First-principles data

Experiment gives In2Te3 (F-43m) a formation enthalpy of -45.8 kcal/mol (298 K). At the DFT-LDA level, In2Te3 (diindium tritelluride) (P1, triclinic) (remark: doubtful: it includes the strain energy of another functional's geometry) shows a ΔHf of -0.2 eV atom⁻¹.

According to SG4, a neutral molybdenum-on-titanium antisite defect in Mo7Ti (P4/mmm, tetragonal) (32-atom simulation cell) has an average DOS within approximately ±0.4 eV of the Fermi level of 0.536 states/eV per atom.

According to r²SCAN, the (100) BiBa4I5 surface (Immm, orthorhombic) (5.2 Å thick film) has an EA of 2.0 eV.

According to PET-OMat-S (machine-learned potential), BiCoY6Sb (P-6, hexagonal) has a bulk modulus K of 57 GPa.

At the r²SCAN+rVV10 level, AuSi7C8 (Cm, monoclinic) (two solute atoms near each other) (remark: doubtful: it includes the strain energy of another functional's geometry) shows a pair interaction energy E_int (negative values indicate attraction) of -1.084 eV.

At the r²SCAN level, a germanium substitutional on tellurium in stannite CdCu2SiTe4 (with 5% germanium) shows a length of lattice vector a of 6.105 Å, a cell length c of 11.90 Å, a mean distance between the dopant and its 4 nearest neighbours of 2.451 Å and a relative change in volume per atom of -1.012 %.

According to N12, Zr substituting for Sb in rhombohedral Sb (R-3m) (1 in 54) has an energy of substitution of 0.3 eV.

According to HSE, the (110) RhWV2 surface (P4/mmm, tetragonal) (6.4 Å thick film) (remark: doubtful: it includes the strain energy of another functional's geometry) has a surface energy σ of 2.8 J m-2.

At the r²SCAN level, the (001) PtIr2Ge4 surface (C2/m, monoclinic) (16.9 Å thick film) shows a mean nearest-neighbour (NN) spacing of 2.423 Å, a film thickness t from the outermost nuclear positions of 14.57 Å and a closest atom–atom distance of 2.364 Å.

According to HSE06+D3, a freestanding sheet of Mn2PbI6 (C2/m, monoclinic) (2-layer slab) has a net magnetization of 1.1 μB/atom.

According to HSE, the (100) surface of Mn2CrCGe (I4/mcm) (10.4 Å film) (remark: doubtful) has a WF of 3.6 eV.

At the HSE level, a niobium substitutional on vanadium in V2AgScO7 (C2, monoclinic) (substitution level 1/6) shows a calculated largest eigenvalue gap in the neighborhood of the Fermi level of 3.602 eV and a calculated HOMO-LUMO energy gap ΔEHL of 3.602 eV.

According to HSE, AlTaCu10Ag2Rh2 (Fmm2, orthorhombic) has a calculated band gap of 0.0 eV.

At the GGA-PBEsol level, a tellurium substitutional on iodine (next to 3 Cs, 1 In and 2 Rb) in InRbCs2I4 (P2/m, monoclinic) (substitution level 1/16) shows an energy of substitution of 2.1 eV.

According to LAK, the (100) ST12 germanium surface (film thickness: 14.8 Å, termination: H) has an EA of 3.6 eV.

At the r²SCAN level, Al2PtIrMg4 (P-6m2, hexagonal) shows a length of lattice vector a of 4.344 Å and a cell length c of 8.594 Å.